First-principles data

orthorhombic inverse perovskite Ca3SiO (#62), -0.75% strain applied along the [100] axis
functional: vdW-DF2
strain-induced change in total energy: 0.404 meV/atom
stress along the uniaxial loading direction (positive for tension): -0.742 GPa

monoclinic Sc5SiSe4S (#12), under biaxial strain of -1% in the (001) plane
functional: PET-OMAD-S (machine-learned potential)
strain-induced change in total energy: 2.177 meV/atom
mean in-plane normal stress in the tension-positive convention: -1.686 GPa

tetragonal RbGaHf2O6 (#123), under biaxial strain of +4.5% in the (110) plane
functional: DFT (PBEsol)
remark: doubtful: two programs disagree under PBEsol
strain-induced change in total energy: 51.94 meV/atom

orthorhombic FePd2Se2 (#72), -2.4% strain applied along the [010] axis
functional: DFT (r2SCAN)
remark: doubtful
strain-induced change in total energy: 1.893 meV/atom
stress along the uniaxial loading direction (positive for tension): -1.502 GPa